crystal  system  theory  ionization potential (IP) [eV]
insoluble anhydrite (calcium sulfate)  (100) facet, 10.5 Å thick layer  DFT (PBEsol)  7.45